Computed values

monoclinic Mo<sub>3</sub>Al<sub>8</sub> [C2/m], (1 0 0) surface, 9.0 Å film by PBEsol => specific surface energy 2.4 J m-2
orthorhombic Ba<sub>2</sub>CuO<sub>3</sub> [Immm], scandium substitutional on copper, 1 in 5 by r2SCAN => cell length a 3.747 angstrom, lattice parameter b 4.360 angstrom, c-axis lattice parameter 12.98 angstrom, mean dopant-site bond length (CN = 4) 2.034 angstrom, lattice volume change on a per-atom basis 3.840 %
diamond-cubic Ge [Fd-3m], V substituting for Ge, 1 in 54 by PBEsol+DMFT => largest lasting magnetic moment of any d shell in the paramagnetic regime 2.915 μ_B, largest equal-time local magnetic moment of any d shell 3.235 μ_B
tetragonal Y<sub>4</sub>InSeS<sub>2</sub> [I-4m2] by HSE06 => density of states within about 0.4 eV of the Fermi energy 0.235 states/eV per atom, Voigt–Reuss–Hill shear modulus 46.61 GPa, E<sub>VRH</sub> 116.1 GPa, frequency of the highest optical mode at Γ in the computed cell 274.2 cm^-1, mixing energy relative to Y<sub>4</sub>InSe<sub>3</sub> and Y<sub>4</sub>InS<sub>3</sub> in the I4/mmm structure 3.219 meV atom⁻¹, Voigt-Reuss-Hill Poisson ratio ν<sub>VRH</sub> 0.245
tetragonal Y<sub>5</sub>AuSe<sub>4</sub> [I4/m] by PBEsol => formation energy -1.7 eV per atom
rhombohedral In<sub>4</sub>Te<sub>2</sub>SeS [R3m], silicon substitutional on indium (site 1 of 4), 1 in 16 by r2SCAN+D3(BJ)-ATM+SOC => ΔE<sub>sub</sub> 1.9 eV
tetragonal TaRh<sub>2</sub>Zn [I4/mmm], copper substitutional on rhodium, 1 in 16 by r2SCAN => density of states within about 0.4 eV of the Fermi energy 0.366 states/eV per atom
triclinic ordered PtSe<sub>1.6</sub>Te<sub>0.4</sub> [P-1], chlorine substitutional on selenium (site 1 of 4), 1 in 16 by rVV10 => density of states within about 0.4 eV of the Fermi energy 0.371 states/eV per atom
Ti4Pt4GeSi3 [R3m], neutral Ti vacancy (site 1 of 4), 36-atom cell by r2SCAN+rVV10 => maximum spin magnetic moment on a single atom 0.152 μ_B
tetragonal HfNiSi<sub>2</sub> [P4/nmm], (1 0 0) surface, 11.0 Å film by HSE06 => work function Φ 4.4 eV
orthorhombic ZrCoZn<sub>4</sub> [Pmma] by PET-OMat-S (machine-learned potential) => Voigt–Reuss–Hill shear modulus 36.80 GPa, E<sub>VRH</sub> 99.03 GPa, Voigt-Reuss-Hill Poisson ratio ν<sub>VRH</sub> 0.345
hexagonal ScNi<sub>2</sub>Al<sub>3</sub> [P6<sub>3</sub>/mmc], gold substitutional on nickel, 1 in 16 by LDA (remark: doubtful: it includes the strain energy of another functional's geometry) => ΔE<sub>sub</sub> 0.5 eV
tetragonal SrMgPdGe<sub>2</sub> [I-4m2], (1 0 0) surface, 6.4 Å film by r2SCAN+rVV10 => work function Φ 3.7 eV
tetragonal In<sub>5</sub>S<sub>8</sub> [I-4m2], neutral native sulfur interstitial, 26-atom cell by BEEF-vdW => density of states within about 0.4 eV of the Fermi energy 0.076 states/eV per atom
tetragonal ZrNi<sub>2</sub>In<sub>5</sub> [I4/mmm], (1 0 0) surface, 4.3 Å film by r2SCAN => specific surface energy 1.1 J m-2
chalcopyrite cadmium germanium phosphide, tantalum substitutional on germanium, 1 in 8 by r2SCAN+D3(BJ)-ATM (remark: doubtful: it includes the strain energy of another functional's geometry) => ΔE<sub>sub</sub> 0.3 eV
monoclinic AgNCO [P2<sub>1</sub>/m] by rVV10 => effective mass of electrons 1.72 m₀
tetragonal Ag<sub>3</sub>Cu<sub>2</sub> [P4mm], (1 1 0) surface, 4.0 Å film by r2SCAN => specific surface energy 1.2 J m-2
monoclinic NbWS<sub>3</sub>Se [P2<sub>1</sub>/m] by MS1 => calculated band gap 0.0 eV
trigonal In<sub>3</sub>AlGa<sub>2</sub>As<sub>3</sub>Sb<sub>3</sub> [P31m] by SevenNet-l3i5 (machine-learned potential) => polycrystalline longitudinal elastic wave velocity v<sub>l</sub> 3.726 km/s, polycrystalline transverse sound velocity 1.958 km/s, Debye temperature Θ<sub>D</sub> from the average sound velocity 210.4 K
rhombohedral ferric oxide (Fe<sub>2</sub>O<sub>3</sub>) [R-3c] by PBEsol (remark: doubtful: the cells may be in different spin or electronic states, so their differences needn't come from the stated change) => density of states within about 0.4 eV of the Fermi energy 0.743 states/eV per atom
orthorhombic Pt<sub>4</sub>NiCo<sub>5</sub> [Cmmm] by HSE06 => calculated band gap 0.0 eV
Mg3CdGe2 [Pn-3m] by HSE06 (remark: doubtful: it includes the strain energy of another functional's geometry) => formation energy -0.2 eV per atom
trigonal MgCd<sub>2</sub>S<sub>2</sub>Te [P3m1], (11-20) surface, 4.2 Å film by HSE06 => mean nearest-neighbor separation 2.479 angstrom, separation of the film's two opposite outermost atomic planes 3.158 angstrom, separation of the closest pair of atoms 2.363 angstrom
hexagonal NaICl<sub>2</sub> [P6<sub>3</sub>/mmc], (10-10) surface, 11.4 Å film by HSE06 => specific surface energy 0.1 J m-2
orthorhombic Ga<sub>3</sub>PAs<sub>2</sub> [Cmc2<sub>1</sub>], (0 1 0) surface, 10.2 Å film by PBEsol+D3(BJ) => ionization potential 4.9 eV
TlAu3O6 [C2/m], sheet, 2 layers by HISS => ionization potential 8.2 eV
tetragonal MnNiCu<sub>2</sub> [I4/mmm] by HSE12s => density of states within about 0.2 eV of the Fermi energy 0.186 states/eV per atom, DOS spin polarization near E<sub>F</sub> 8.10 %, maximum spin magnetic moment on a single atom 4.186 μ_B
tetragonal WSi [P4/nmm], arsenic substitutional on silicon, 1 in 16 by OFR2 (remark: doubtful: it includes the strain energy of another functional's geometry) => ΔE<sub>sub</sub> 0.7 eV
orthorhombic MgHf<sub>2</sub>O<sub>5</sub> [Cmcm], (0 0 1) surface, 10.4 Å film by LAK => ionization potential 5.7 eV
Mg2ZnCd3SeSTe4 [Cm] by r2SCAN => formation energy -0.8 eV per atom
hexagonal Na<sub>2</sub>TaVSe<sub>4</sub> [P-6m2], (11-20) surface, 8.6 Å film by r2SCAN+D3(BJ)-ATM (remark: doubtful: it includes the strain energy of another functional's geometry) => specific surface energy 0.8 J m-2